Calculated properties

| Crystal | Symmetry | System | Method | Remark | Static dielectric constant κ |
|---|---|---|---|---|---|
| TlGaCl3F3 | P1 | - | DFT (PBEsol) | doubtful | 14.2 |
| LiCuInAlTe4 | I-4 | +3% uniaxial strain along [110], other dimensions held | r2SCAN meta-GGA | - | 10.2 |